DFT (PBEsol) gives VRh₇ (Fm3̄m) an atomic volume of 13.4 Å^3/atom.
r2SCAN meta-GGA predicts that Ca₂Pb₃O₈ (C2/m) (remark: without LO-TO splitting) has a highest-frequency Γ mode without LO–TO splitting of 555 cm-1.